Simulation summary

At the BLYP level, BaSrTi2O6 (BST50) (Imm2) shows a direction-averaged hole mass m_h (harmonic mean) of 1.401 m_0.

According to PBE+D2, Mg1 O5 Zr2 (Cmcm) (remark: doubtful) has a direction-averaged hole mass m_h (harmonic mean) of 1.177 m_0.